We ran r2SCAN+rVV10 on Hf<sub>0.5</sub>Zr<sub>0.5</sub>O<sub>2</sub> in the tetragonal P42/nmc structure with Ca replacing 6.25% of the cations, charge-balanced by vacancies on 3.12% of the O sites (clamped to the polar phase's (111) plane at -2% biaxial strain, in its own lowest orientation, one quasi-random Hf15Zr15Ca2O62 cell) (remark: the tetragonal cell is distorted, and is tetragonal only on average) and found that its mean atomic charge of Ca from Bader analysis is 1.60 e, its mean atomic charge of Hf from Bader analysis is 2.73 e, its mean atomic charge of Zr from Bader analysis is 2.68 e and its mean atomic charge of O from Bader analysis is -1.36 e.
We ran HSE06 ΔSCF on r2SCAN+rVV10 geometries on a surface Mg atom (bonded to 5 O, and to Cl of the adsorbate; 0.1 Å above the adsorbate-free surface's top heavy atom; one of 3 alike) beside intact adsorbed BCl3 on clean MgO(100) slab (coverage 0.71 per nm²) (remark: its lab check passed, but had no case like this; a bond of the surface opens) and found that its Mg 2p3/2 chemical shift referenced to the substrate's own Mg 2p3/2 line is 0.98 eV.
We ran LDA on r2SCAN+rVV10 geometries on a free-standing (101) film of 2 cation layers cut from tetragonal (P42/nmc) ZrO2 (indexed on a 3.6 × 3.6 × 5.2 Å cell, bare) (remark: not checked against measurements) and found that its E<sub>surf</sub> (mean of both faces) is 1.36 J m-2, its energy measured from that of the bulk P21/c monoclinic structure is 1021.7 meV per cation, its relative energy of the parent bulk polymorph, referenced to bulk monoclinic P21/c is 54.7 meV per cation and its absolute electrostatic potential energy difference between the vacuum regions on either side of the slab is 0.00 eV.
When SiI<sub>3</sub>N(CH<sub>3</sub>)<sub>2</sub>(ads) → SiI<sub>2</sub>N(CH<sub>3</sub>)<sub>2</sub>(ads) + I(ads) on Si-terminated NbSi<sub>2</sub>(10-12) is calculated with RPBE//rev-vdW-DF2 (remark: not checked against measurements), the reaction energy with each species adsorbed separately is -1.54 eV.
When a free pair of neutral manganese and mercury atoms (lowest electronic state found) is calculated with scalar-relativistic r2SCAN, the highest occupied orbital eigenvalue ε<sub>H</sub> at 2.2 Å is -3.76 eV, the highest occupied orbital eigenvalue ε<sub>H</sub> at 2.4 Å is -3.88 eV, the highest occupied orbital eigenvalue ε<sub>H</sub> at 2.6 Å is -4.01 eV and the highest occupied orbital eigenvalue ε<sub>H</sub> at 2.8 Å is -4.13 eV.
We ran rev-vdW-DF2//r2SCAN+rVV10 on the reaction N-H* + Hf(MeCp)2Me(OMe) → N-Hf(MeCp)2(OMe)* + CH4 (first ligand exchange) on (0001) surface of β-Si<sub>3</sub>N<sub>4</sub> covered by 6.0 NH<sub>2</sub> and 6.0 NH per nm² (1.50 nm² cell) (remark: r2SCAN+rVV10 missed its lab check on barriers) and found that its ΔE‡ (from the adsorbed state) is 1.58 eV, its apparent barrier referenced to separated reactants is 0.93 eV, its backward barrier from the adsorbed products is 2.11 eV and its energetic span δE, max(E<sub>j</sub> − E<sub>i</sub>) with state j after state i, desorption included is 1.58 eV.
We ran RPBE on r2SCAN geometries on Hf substituting for Ir at the unstable stacking fault for 1/6[11-2] slip on (111) in Ir in Fm-3m (remark: not checked against measurements) and found that its segregation energy at the site closest to the fault plane (negative = bound) is -0.191 eV.
We ran LAK on r2SCAN geometries on an In atom (bonded to 6 O at 2.13 to 2.27 Å) in am-InGaZnO<sub>4</sub> (defect-free, quenched sample 5) (remark: such values missed their lab check, which had only other elements; a learned potential made the glass; the sign means little, as η is near 1) and found that its ¹¹⁵In NMR quadrupolar coupling parameter C_Q is 98 MHz.
We ran PBE0-D3(BJ)//ωB97X-D3(BJ) on the electron-impact fragmentation of BBrI gas into the cation BI⁺ and the atomic anion Br⁻ (remark: not checked against measurements) and found that its E<sub>th</sub> (thermochemical, 0 K) is 9.03 eV.
When the aqueous half-reaction [WO(OH)(H2O)4]²⁺ + H⁺ + e⁻ ⇌ [W(OH)2(H2O)4]²⁺ is calculated with LC-ωPBE-D3(BJ)/SMD//B3LYP-D4 with no outer waters (remark: the same calculation in ωB97M-V/SMD missed its lab check; the method's mean absolute error on like measurements is 0.44 V), the E°_red (vs. SHE) is -0.33 V.
When SiBrI<sub>2</sub>(ads) → SiI<sub>2</sub>(ads) + Br(ads) on Si-terminated TaSi<sub>2</sub>(10-12) is calculated with harmonic transition-state theory on r2SCAN+rVV10//rev-vdW-DF2 (remark: the same calculation in rev-vdW-DF2 missed its lab check on barriers), the lg(k<sub>fwd</sub>/s⁻¹) at 200 °C is 9.4, the lg(k<sub>fwd</sub>/s⁻¹) at 300 °C is 10.0, the lg(k<sub>fwd</sub>/s⁻¹) at 400 °C is 10.3 and the log10(k<sub>rev</sub>/s⁻¹) at 300 °C, per site at unit coverages is 6.4.
We ran r2SCAN meta-GGA on an arsenic interstitial (As<sub>i</sub>) in α-Al<sub>2</sub>O<sub>3</sub> (charge +3) and found that its As-O bond length (3 nearest O atoms) is 1.76 Å, its As–O stretching force constant for the 3 nearest O neighbors is 21.4 eV/Å², its distance between As and its nearest Al neighbour is 2.32 Å and its bond-stretching force constant k between As and its nearest Al neighbor is 12.8 eV/Å².
We ran transition-state theory on ωB97M(2)//PBE0-D3(BJ) on the gas-phase reaction Si(NEtMe)4 + HF → SiF(NEtMe)3 + HNEtMe (remark: not checked against measurements; the barrier from the reactants' complex may be much higher) and found that its log10 of the pseudo-first-order rate constant in s⁻¹ at 100 Pa of co-reactant and 200 °C is -2.2, its log10 of the pseudo-first-order rate constant in s⁻¹ at 100 Pa of co-reactant and 300 °C is -1.5 and its log10 of the pseudo-first-order rate constant in s⁻¹ at 100 Pa of co-reactant and 400 °C is -1.0.
When a surface Cu atom (bonded to 9 Cu, and to O of the adsorbate; 0.1 Å above the adsorbate-free surface's top heavy atom) beside intact adsorbed MeSO3H on pristine copper (111) substrate (coverage 1.14 per nm²) is calculated with RPBE ΔSCF on r2SCAN+rVV10 geometries (remark: its lab check passed, but had no case like this), the binding energy E<sub>b</sub> of the copper 2p3/2 level with respect to the Fermi energy after calibration to one experimental line is 932.42 eV and the Cu 2p3/2 chemical shift referenced to the substrate's own Cu 2p3/2 line is -0.39 eV.
We ran PBEsol on HSE06 geometries on an yttrium interstitial (Y<sub>i</sub>) in diamond cubic Si in Fd-3m (charge 0, spin 3/2, about Td symmetry, nucleus: Si with 4 Si at 2.35 to 2.36 Å, 8.07 Å from the atom with the most spin, mean of 24 alike) (remark: the ground state is unsure; probably depends on the cell's size; rough, as it's sensitive to the k-mesh; the isotropic part lacks core polarization) and found that its ²⁹Si isotropic hf coupling (A<sub>xx</sub> + A<sub>yy</sub> + A<sub>zz</sub>)/3 is -5.05 MHz and its anisotropic ²⁹Si hyperfine constant b (A∥ = a + 2b) is -0.07 MHz.
We ran ωB97M-V/C-PCM//B3LYP-D4 on the aqueous cleavage of the Ti-N bond of Ti(NH2)3-NHTi(NH2)3 (a cluster model of a nitrogen-rich nitride of Ti) by F⁻ (3 further explicit waters, etchant at 1 mol/L, a path on which the metal first binds the new group) (remark: this method missed its lab check; includes the metal's uptake of water; the metal may hold too few waters; forms with a further bridge, which can be much lower, were left out) and found that its ΔG of the reactant complex vs. separated reactants (25 °C) is -220.4 kJ/mol, its Gibbs energy of activation Δ‡G for TS1 measured from the isolated reactants (formation of the Ti-F bond, 25 °C) is -207.6 kJ/mol, its ΔG(INT) relative to isolated reactants (bond unbroken, new metal-bound group other than H₂O, T = 25 °C) is -262.1 kJ/mol and its relative free energy of the product complex (PC) at 25 °C, with the sum of the isolated reactants set to zero is -251.3 kJ/mol.
We ran r2SCAN meta-GGA on a Ga atom (bonded to 4 O; 2.88 Å from the defect) at interstitial H (charge -1; as H on metal; nearest metals Ga at 1.6 Å, Ga at 1.9 Å, Ga at 2.8 Å, Ga at 2.9 Å and Ga at 2.9 Å) in amorphous Ga2O3 (remark: not checked against measurements; a learned potential made the glass; usually not the lowest form at this charge; without the cell's charged background, about 0.2 eV higher per unit of positive charge; with the core hole its sign may differ) and found that its initial-state ΔBE(Ga 1s) vs. the Ga mean in the defect-free film is 0.06 eV and its initial-state ΔBE(Ga 1s) vs. the same atom without the defect is -0.26 eV.
When a zinc interstitial (Zn<sub>i</sub>) in Cu<sub>2</sub>O in Pn-3m is calculated with G0W0 from r2SCAN + r2SCAN relaxation energies (remark: a lower state may be missing; spin-orbit coupling matters here, and is left out; not converged with the cell's size; not checked against measurements), the (+1/0) level relative to the valence band maximum is 0.82 eV.
We ran r2SCAN-D4//PBE0-D3(BJ) on the gas-phase reaction GaH2(hmds) → GaH + SiMe3(NHSiMe3) (hmds: bis(trimethylsilyl)amido) (remark: not checked against measurements) and found that its reaction enthalpy ΔH<sub>r</sub> at T = 298 K is 127.9 kJ/mol.
When the reaction RuCp2 → C10H9Ru* + H* (by C-H scission; RuCp2 = bis(cyclopentadienyl)ruthenium) at a full inhibitor layer of aniline (bound by aniline → C6H6N* + ½ H2; 1.9 per nm²) on bare Ru(0001) (1.57 nm² cell, gas at 10 Pa) is calculated with transition-state theory on r2SCAN+rVV10 (remark: not checked against measurements; with estimated vibrations), the Arrhenius activation energy E<sub>a</sub> with the adsorbed state as initial state, T = 250 °C is 0.18 eV, the log10 of the first-order pre-exponential factor for reaction of the adsorbed species in s⁻¹ at 250 °C is 12.1, the log10(k/s⁻¹) from the adsorbed state at 250 °C is 10.3, the log10 of the reverse rate constant in s⁻¹ at 250 °C is 5.3 and the log10 of the reaction probability per impingement at T = 250 °C is 0.0.
We ran r2SCAN+rVV10 on the reaction Ti-O + H2O → Ti-OH + H-O of one molecule with one Ti-O bond in TiO<sub>2</sub> in non-crystalline form (at one 1.92 Å bond picked for a low transition state, with the attacked Ti bonded to 5 O, and the leaving O to 3 Ti at angles of 105° and 114° to the bond) (remark: not checked against measurements; a learned potential made the glass; other bonds change too; the search is unsure in glasses with a metal) and found that its energy of the unreacted molecule adjacent to the bond vs. the isolated molecule and guest-free glass is -1.04 eV.
When a Ga atom (bonded to 4 O; 3.31 Å from the defect) at an O vacancy holding one H (charge -1; as H on metal; the missing O was bonded to 3 Ga; nearest metals Ga at 1.5 Å, Ga at 1.7 Å, Ga at 1.9 Å, Ga at 3.3 Å and Ga at 3.5 Å) in amorphous Ga-Zn oxide (Ga:Zn = 5:1) is calculated with HSE06 on r2SCAN geometries (remark: such values missed their lab check; a learned potential made the glass; metals trap two of the electrons, and in HSE06 such forms are almost never as stable as charge +1), the ⁷¹Ga quadrupolar coupling constant C_Q is 24.2 MHz.
We ran r2SCAN+rVV10//rev-vdW-DF2 on an adlayer of Al(CH3) on Mo(321) (1.11 nm² cell) (remark: not checked against measurements) and found that its average formation energy per adsorbed species at 0.9 per square nanometre, referred to solid aluminum and the gases CH<sub>4</sub> and H<sub>2</sub> is -1.28 eV, its average formation energy per adsorbed species at 3.6 per square nanometre, referred to solid aluminum and the gases CH<sub>4</sub> and H<sub>2</sub> is -1.25 eV, its average formation energy per adsorbed species at 4.5 per square nanometre, referred to solid aluminum and the gases CH<sub>4</sub> and H<sub>2</sub> is -1.21 eV, its average formation energy per adsorbed species at 5.4 per square nanometre, referred to solid aluminum and the gases CH<sub>4</sub> and H<sub>2</sub> is -1.17 eV, its average formation energy per adsorbed species at 8.1 per square nanometre, referred to solid aluminum and the gases CH<sub>4</sub> and H<sub>2</sub> is -1.09 eV and its average formation energy per adsorbed species at 9.0 per square nanometre, referred to solid aluminum and the gases CH<sub>4</sub> and H<sub>2</sub> is -0.97 eV.
When a freestanding 0.51 nm thick membrane with (111) surface orientation, made of CoSi<sub>2</sub> in Fm-3m (5 atomic layers, both faces Si-terminated and cut 1.53 Å above the next Si layer, 300 K, current along [10-1]) is calculated with PBEsol on rescaled r2SCAN geometries (remark: not checked against measurements), the ballistic conductance per width G/W at -0.2 eV relative to the Fermi level is 7.30 G₀/nm, the ballistic conductance per width G/W at -0.1 eV relative to the Fermi level is 6.50 G₀/nm, the ballistic conductance per width G/W at +0.1 eV relative to the Fermi level is 6.09 G₀/nm and the ballistic conductance per width G/W at +0.2 eV relative to the Fermi level is 5.83 G₀/nm.